First-principles data

[r2SCAN+U] Ba4Mn3Th(PO4)8 [C2/m], (100) surface (remark: perhaps lowered by a distortion): surface energy = 0.73 J/m²
[PBEsol] Hf3Ir2CuInSb2 [Imm2], (010) surface: surface energy = 1.75 J/m²
[r2SCAN] AgBiF4 [P4/mmm], (100) surface: surface energy = 0.40 J/m²
[r2SCAN] Bi6Al5IrW6O36 [P321], (10-10) surface: surface energy = 0.83 J/m²
[r2SCAN] Hf3 Mg1 N1 [P-3m1], (0001) surface plane: surface energy = 0.78 J/m²
[r2SCAN] Hf1 Os4 Si2 Zr1 [P4/mmm], (100) surface plane (remark: may be polar): surface energy = 2.31 J/m²
[r2SCAN+rVV10] Be1 Cu4 Mg1 Si2 Te8 [P-4], (110) surface plane: surface energy = 0.61 J/m²
[r2SCAN] Be4 O7 Te1 [P63mc], (10-12) surface plane (remark: may be polar): surface energy = 1.96 J/m²
[r2SCAN] Ba4 Li2 O12 Si4 Te1 [I-42m], (101) surface plane: surface energy = 0.64 J/m²
[r2SCAN+rVV10] Al1 Cd1 Cs1 Te3 [C2221], (130) surface plane: surface energy = 0.20 J/m²
[r2SCAN+U+rVV10] H1 N3 Ni1 O9 [Pc], (001) surface plane: surface energy = 0.33 J/m²
[r2SCAN+D4] Cl12 Hf1 Mo6 S14 [R-3m], (11-20) surface plane: surface energy = 0.25 J/m²
[r2SCAN+rVV10] Cl1 I1 Pb1 [P4/nmm], (210) surface plane: surface energy = 0.31 J/m²
[r2SCAN+rVV10] Cd3Si2Se6 [P-31c], (0001) surface: surface energy = 0.44 J/m²
[r2SCAN] Hf3 O8 Pb1 [P2], (11-1) surface plane: surface energy = 1.40 J/m²
[r2SCAN] LaNi4Ru [Cmmm], (201) surface: surface energy = 1.80 J/m²
[r2SCAN+rVV10] Al2 Os1 [I4/mmm], (110) surface plane: surface energy = 2.43 J/m²
[r2SCAN] Al1 Li1 Pd2 [Fm-3m], (110) surface plane: surface energy = 1.29 J/m²
[r2SCAN] Ag4 Ga1 O12 Ta3 [R-3], (0001) surface plane: surface energy = 1.07 J/m²
[r2SCAN] In1 Pd2 Ti1 [Fm-3m], (110) surface plane: surface energy = 1.41 J/m²
[r2SCAN] Ge3 Rh2 Te3 [R-3], (10-11) surface plane (remark: may be polar): surface energy = 0.74 J/m²
[r2SCAN+rVV10] K7Sc8SbSe18 [C2/m], (20-1) surface: surface energy = 0.46 J/m²
[r2SCAN] Al3 Fe2 [C2/m], (21-1) surface plane: surface energy = 1.57 J/m²
[r2SCAN] tetragonal YOF, (001) surface plane: surface energy = 1.01 J/m²